Calculated properties

DFT-r2SCAN gives tetragonal VW₄Cr₃ in P4/mmm, No. 123 a DOS at E_F with SOC of 0.56 per eV per atom and a cohesive energy including spin-orbit coupling of 5.60 eV per atom.
r2SCAN+rVV10 shifted to the HSE06 gap predicts that trigonal RbKRhCl₆ in P312, No. 149 has a long-wavelength index of refraction of 1.90, a high-frequency dielectric constant ε_∞ of 3.61, a refractive index n (λ = 589 nm) of 2.80, a long-wavelength Δn of 0.089, a birefringence Δn at 589 nm of 1.999 and a direct optical absorption onset E_onset at 1 μm⁻¹ of 1.59 eV.
r2SCAN+U gives triclinic Mg₂FeWO₆ in P1, No. 1 an energy offset ΔE to the next same-spin valence band of 1.12 eV.
DFT-HSE06 predicts that monoclinic CaNi₂O₄ in P2/c, No. 13 has a largest sphere-integrated Ni moment magnitude of 0.88 Bohr magnetons and a largest sphere-integrated O moment magnitude of 0.15 Bohr magnetons.